{"compound": "reaction Hf(CH3)Cp2* → HfCp2* + CH3* on Hf/N-terminated HfN(100)", "method": "rev-vdW-DF2", "remark": "the saddle has no imaginary mode on a rigid slab", "Hf-C distance in the transition state (breaking bond) [Å]": 3.78, "net Bader charge on the adsorbate in the transition state [e]": -0.73, "zero-point correction to the forward barrier [eV]": -0.07}